ligand dissociation Cu(CH3CH(CH2)CH3)* → Cu* + CH3CH(CH2)CH3* on the Al-terminated (001) face of θ-CuAl2; harmonic transition-state theory on r2SCAN+rVV10//rev-vdW-DF2 (remark: the same calculation in rev-vdW-DF2 missed its lab check on barriers); log10(k_f/s⁻¹) at 200 °C 6.3; log10(k_f/s⁻¹) at 300 °C 7.4; log10(k_f/s⁻¹) at 400 °C 8.1
*Mo(NH2)F4 → *MoF4 + *NH2 on β-Mo2N(001) (Mo/N-terminated); harmonic transition-state theory on rev-vdW-DF2 (remark: this method missed its lab check on barriers; the program warned about an electronic state); log10(k_f/s⁻¹) at 200 °C 2.7; log10(k_f/s⁻¹) at 300 °C 4.6; log10(k_f/s⁻¹) at 400 °C 5.9; base-10 logarithm of the per-site reverse rate constant in s⁻¹ at 300 °C and unit coverages 5.4
dissociation of adsorbed N2 into 2 adsorbed N atoms on Mo(110) at a Si precoverage of 16.9 nm⁻², 1.12 nm² cell; harmonic transition-state theory on RPBE//rev-vdW-DF2 (remark: the barrier may be too high, as the path starts above the reactants' lowest state; a lower path, on which other bonds change too, may exist); log10(k_f/s⁻¹) at 200 °C -12.1; log10(k_f/s⁻¹) at 300 °C -8.5; log10(k_f/s⁻¹) at 400 °C -5.9; base-10 logarithm of the per-site reverse rate constant in s⁻¹ at 300 °C and unit coverages -11.8; log10 of the reactive sticking probability at 300 °C -22.2
reaction Ru(Cp)* + H* → Ru* + CpH* on Al-terminated RuAl(100); harmonic transition-state theory on RPBE//rev-vdW-DF2 (remark: the path may rise further; only an estimate, as no saddle converged); log₁₀(k_1/s⁻¹), forward step, per site with θ = 1 for each adsorbed reactant, T = 200 °C -11.4; log₁₀(k_1/s⁻¹), forward step, per site with θ = 1 for each adsorbed reactant, T = 300 °C -6.9; log₁₀(k_1/s⁻¹), forward step, per site with θ = 1 for each adsorbed reactant, T = 400 °C -3.7; base-10 logarithm of the per-site reverse rate constant in s⁻¹ at 300 °C and unit coverages 8.0